formula; space group; theory; result
rhombohedral Sn₂Te₂Se; R3̄m; optB86b-vdW; "density 6.41 g/cm³; energy above competing phases 36 meV/atom; states at Fermi level 0.42 per eV per atom"
MgAlSi; Pnma; r2SCAN; "density 2.52 g/cm³; energy above competing phases 77 meV/atom; cohesive energy 3.35 eV/atom; states at Fermi level 0.24 per eV per atom"